Formula; Space group; Case; Functional; Remark; Result
AlNi; Pm-3m; Ti randomly substituted for Al, 11.8 per 100 lattice sites, or 24% of the Al sites; GGA-PBEsol; -; "typical spacing from one titanium atom to the closest other titanium atom 2.97 Å; typical d_NN(Ti→Al) 2.86 Å; typical d_NN(Ti→Ni) 2.48 Å; typical spacing from one aluminum atom to the closest other aluminum atom 2.86 Å; typical d_NN(Al→Ni) 2.49 Å; typical spacing from one nickel atom to the closest other nickel atom 2.85 Å"
amorphous Co65Ti35; -; melt-quenched, begun with parallel moments; GGA-PBEsol; a learned potential made the glass; "typical nearest-neighbor distance r_NN among Ti atoms 2.82 Å; Ti-to-closest-Co separation (typ.) 2.34 Å; typical nearest-neighbor distance r_NN among Co atoms 2.33 Å"
RuAl; Pm-3m; randomly placed Ti atoms on Al sites, 2.8 per 100 lattice sites, or 6% of the Al sites; GGA-PBEsol; -; "typical spacing from one titanium atom to the closest other titanium atom 4.68 Å; typical d_NN(Ti→Al) 2.96 Å; typical d_NN(Ti→Ru) 2.60 Å; typical spacing from one aluminum atom to the closest other aluminum atom 2.97 Å; typical d_NN(Al→Ru) 2.58 Å; typical spacing from one ruthenium atom to the closest other ruthenium atom 2.96 Å"